First-principles data

Ga$_2$Mg$_6$Sr [P4/mmm]; r²SCAN; calculated band gap: 0.0 eV
CrW$_3$B$_3$ [Cmcm]; r²SCAN; interband ε2 (3 eV): 15; interband ε2 (5 eV): 14
IrGdSi [Pnma]; r²SCAN; electrons per atom (filled shells, Si 3p): 2.8; band centre from the Fermi level (filled shells, Si 3p): -3.72 eV
AuCu$_4$Y [F$\bar{4}$3m]; r²SCAN; states at Fermi level with spin-orbit coupling: 0.49 per eV per atom